DFT results

the reaction Mo(PF3)6* → Mo(PF3)5* + PF3* on Si-terminated tetragonal MoSi2(112) precovered with 1.2 N(CH3)2 per nm² (1.65 nm² cell) was studied in rev-vdW-DF2, where its Mo-P distance in the transition state (breaking bond) equals 3.59 Å, its magnitude of the transition state's imaginary frequency (rigid slab) equals 46 cm-1, its net Bader charge on the adsorbate in the transition state equals -0.36 e and its zero-point correction to the forward barrier equals -0.05 eV.